Calculated properties

Calculations on Mo6WC7 (P-6m2) (+0.8% equibiaxial strain in (11-20)) with MACE-MPA-0 (machine-learned potential) yield a strain energy Es of 2.984 meV atom⁻¹ and an average in-plane stress (tensile positive) of 5.798 GPa.